crystal & symmetry & functional & DD-r²SCANH E$_{g}$(min. direct) − E$_{g}$(fundamental) [eV] \\
\hline
Bi$_{3}$SbS$_{6}$ & P2$_{1}$/m & DD-r²SCANH with spin-orbit coupling & 0.08 \\
CdMg$_{2}$O$_{3}$ & P$\bar{3}$m1 & DD-r²SCANH with spin-orbit coupling & 0.17 \\
NbBO4 & I41/amd & DD-r²SCANH with spin-orbit coupling & 0.02 \\
Sn$_{4}$Ba$_{3}$P$_{6}$ & P2$_{1}$/m & DD-r²SCANH with spin-orbit coupling & 0.00 \\
Cs$_{4}$AsH & C2/c & DD-r²SCANH with spin-orbit coupling & 0.06 \\
BaTe$_{2}$O$_{6}$ & Cmcm & DD-r²SCANH with spin-orbit coupling & 0.71 \\
Cu$_{2}$AgPSe$_{4}$ & I$\bar{4}$2m & DD-r²SCANH with spin-orbit coupling & 0.00 \\
ScAsS$_{4}$ & P$\bar{1}$ & DD-r²SCANH with spin-orbit coupling & 0.05 \\
GaBa$_{2}$SbS$_{5}$ & Pnma & DD-r²SCANH with spin-orbit coupling & 0.01 \\
InCd$_{2}$NaTe$_{4}$ & I$\bar{4}$2m & DD-r²SCANH with spin-orbit coupling & 0.00 \\
C$_{4}$S$_{2}$F$_{12}$ & P2$_{1}$/c & DD-r²SCANH & 0.00 \\
defect chalcopyrite zinc gallium telluride & - & DD-r²SCANH with spin-orbit coupling & 0.21 \\
BaAl4Se7 & Pc & DD-r²SCANH with spin-orbit coupling & 0.03 \\
enargite-type copper selenophosphate & - & DD-r²SCANH with spin-orbit coupling & 0.00 \\
Zn$_{2}$SrP$_{2}$ & P$\bar{3}$m1 & DD-r²SCANH with spin-orbit coupling & 0.24 \\
Cd$_{5}$OS$_{4}$ & I$\bar{4}$m2 & DD-r²SCANH with spin-orbit coupling & 0.00 \\